First-principles data

According to DFT (PBEsol), TaPd5 (Cmmm) (+1.6% biaxial strain in the (010) plane) has a density of electronic states g(E) within roughly 0.2 eV on either side of the Fermi level of 0.529 states/eV per atom, a strain energy per atom of 5.840 meV per atom and an average in-plane stress (tensile positive) of 3.896 GPa.